Calculations on AgCuReCl6 [P21] with r²SCAN+rVV10 yield a ΔEf of -0.79 eV/atom.
Calculations on tetragonal Sn2Mg2SrCs [P4/nmm] with r²SCAN+rVV10 yield a volume of 33.3 Å3/atom.
With r2SCAN meta-GGA, we obtain for tetragonal SnInCu8Y2(110) surface [P-4m2] a WF of 3.17 eV.
Calculations on monoclinic TiHf2KN4 [Pm] with DFT (PBEsol) yield an incompressibility of 163 GPa.